trigonal Ba1 Cl6 Pb2 (#162) by r2SCAN+rVV10 => formation energy -1.9 eV per atom